harmonic transition-state theory on rev-vdW-DF2 run on dissociation of adsorbed SiH4 into adsorbed SiH3 and H on Mo(111) (remark: this method missed its lab check on barriers; it probably has a faster way to split; no saddle was found on the path) finished: log10 of the backward rate constant in site⁻¹ s⁻¹ at 300 °C and unit coverages = -1.7, log10 of the reaction probability per gas-surface collision at 300 °C = 0.0